Simulation summary

formula & symmetry & system & functional & remark & result \\
\hline
Ni3Tl2S2 & R-3m & - & r2SCAN & - & cell volume per atom 17.2 Å3/atom \\
BaPdS2 & Cmcm & S vacancy, in the growth that favours it most & r2SCAN+rVV10 with HSE06 band edges & further charges may be stable & E_form at the VBM (q = +1) 0.89 eV; E_form at the VBM (q = 0) 1.45 eV \\
Ca2Ge7O16(201) surface & P-4b2 & O termination above Ge, from the bulk band edges & r2SCAN & - & valence band maximum below the vacuum level 7.19 eV \\
LaY2Ni4Zn2(20-1) surface & C2/m & La termination above Y and, on the other side, Y termination above Ni & r2SCAN & - & average surface energy 1.21 J/m2; average tensile surface stress (τ11 + τ22)/2 1.5 N/m \\
orthorhombic FeTe2(101) surface & - & Te termination above Fe, from the bulk band edges & r2SCAN & - & valence band maximum below the vacuum level 4.55 eV \\
ordered AgIn0.5Ga0.5Te2 & I-4 & Sn_In defect & DD-RSH-CAM & - & ε(+/0) − Ev 1.05 eV; Ec − ε(+/0) 0.36 eV; ε(0/−) − Ev 1.34 eV; Ec − ε(0/−) 0.07 eV \\
zinc-blende AlP & F-43m & V_P defect & DD-RSH-CAM & further charges may be stable & ε(3+/+) − Ev 0.62 eV; Ec − ε(3+/+) 1.88 eV; ε(+/0) − Ev 1.98 eV; Ec − ε(+/0) 0.52 eV; ε(0/−) − Ev 1.99 eV; Ec − ε(0/−) 0.51 eV \\
Ta3VO8 & Cm & - & r2SCAN & - & density of states at the Fermi energy including spin-orbit interaction 0.08 per eV per atom; E_coh with spin-orbit coupling 7.01 eV atom⁻¹ \\
MgBeO2 & Pna21 & interstitial Be & r2SCAN with HSE06 band edges & further charges may be stable & full width at half maximum of the emission band at 300 K for hole capture at charge +1 1.04 eV \\
PbS3 & P21/m & (100) surface, ending in Pb over S, from the bulk band edges & r2SCAN+rVV10 & - & EA 4.41 eV \\
Ag2InBS4(101) surface & I-4 & Ag termination above S and, on the other side, S termination above B, S and In & r2SCAN & - & average surface energy 0.31 J/m2; average tensile surface stress (τ11 + τ22)/2 0.2 N/m \\
Ti8Al4CO3(0001) surface & P-3m1 & a half layer of O termination above Ti, Al, Ti, O, Ti, Al and Ti & r2SCAN & - & electron work function 4.63 eV \\
scheelite-type BaMoO4 & I41/a & C on O's site & r2SCAN with HSE06 band edges & further charges may be stable & ε(−/2−) − Ev 4.34 eV; Ec − ε(−/2−) 1.24 eV \\
CaCr2O4 & Pnma & (100) surface, ending in Ca over O & r2SCAN+U & - & local moment on the chromium atoms nearest the surface 2.33 μB \\
AsP & R-3m & - & r2SCAN+rVV10 & - & exfoliation energy 19.0 meV/Å²; energy of exfoliation 103 meV atom⁻¹; E_exf (unrelaxed layer) 24.4 meV/Å²; exfoliation energy relative to a lower-energy bulk stacking 19.9 meV/Å² \\
α-quartz SiO2 & - & (C_O + Zr_Si) complex & PBE0 & C_O–Zr_Si(-2) has rearranged away from the named sites & pair binding energy for C_O²⁻ + Zr_Si⁰ ⇌ (C_O-Zr_Si)²⁻ (energy cost of separating the pair) 1.26 eV \\
TlPaI6 & C2/m & - & r2SCAN+rVV10 & - & cell volume per atom 45.9 Å3/atom \\
Mg2TeSe & Cm & Te vacancy, site 2a at 0.67 0 0.53, in the growth that favours it most & r2SCAN+rVV10 with HSE06 band edges & further charges may be stable & defect formation energy at mid-gap 1.96 eV \\
MnS2 & Pnnm & (101) surface, ending in S over Mn & r2SCAN & - & electron work function 5.56 eV \\
Mg6Sn2Ge(001) surface & Immm & a half layer of Mg2Ge termination above Mg2Sn & r2SCAN & - & perpendicular relaxation of the outermost magnesium atoms away from the slab's central plane -0.10 Å; perpendicular relaxation of the outermost germanium atoms away from the slab's central plane 0.00 Å \\
Ti0.233Zr0.767S3 & P2_1/m & random mixed crystal & HSE06 & - & calculated band gap with SOC 1.75 eV; calculated Eg^dir 1.79 eV; calculated bowing parameter b of the energy gap 0.24 eV \\
3R-AgAlO2(11-20) surface & - & AgAlO2 termination above AgAlO2 & r2SCAN & - & specific surface energy 1.39 J/m2 \\
SnGeTe2 & R3m & interstitial H & r2SCAN+rVV10 with HSE06 band edges & - & ε(0/−) − Ev 0.01 eV; Ec − ε(0/−) 0.27 eV \\
M-type LuTaO4 & - & Lu_i defect & r2SCAN with HSE06 band edges & - & zero-phonon line (ZPL) for hole capture at q = +2 3.80 eV; lattice relaxation energy for hole capture by the +2 charge state 0.62 eV; average phonon energy ⟨ħω⟩ for hole trapping at a defect of charge +2 60 meV; classical barrier ΔEb for non-radiative hole capture in the +2 charge state 4.06 eV; emission peak energy for radiative hole capture in charge state +2 3.18 eV; full width at half maximum of the emission band at 300 K for hole capture at charge +2 0.50 eV \\